Simulation summary

Within DFT-r2SCAN, Sr3Y2Si3 (#7) is found to have a formation energy of -0.59 eV/atom.
Within DFT-r2SCAN, Ca3ZrO5 (#12) is found to have a formation energy of -3.37 eV/atom.